First-principles data

Q: What does rVV10 give for a chlorine dopant on a sulfur site (site 2 of 3) in Mo3VS6Se2 (#187) (1 out of 18)?
A: The substitution energy is 1.0 eV.

Q: What does r2SCAN give for a neutral Ru-on-Ta antisite in TaRu2Fe (Fm-3m) (32-atom cell, from the pure elements)?
A: The formation energy is 2.5 eV.

Q: What does r2SCAN give for a rhenium dopant on a molybdenum site (next to 8 W) in TaW3Mo4 (#47) (1 out of 16)?
A: The substitution energy is -0.1 eV.

Q: What does revPBE0 give for a molybdenum dopant on a zinc site (site 1 of 3) in 6H-zinc(II) sulfide (1 out of 18)?
A: The calculated gap between filled and empty levels is 2.186 eV.